DFT results

[the learned potential PET-MAD (on structures that it relaxed and DFT didn't)] TiFe4Si3 (Im-3m), ion: He, by: interstitial: migration barrier for interstitial He, by a learned potential = 0.72 eV, migration barrier for interstitial He in all three directions, by a learned potential = 0.72 eV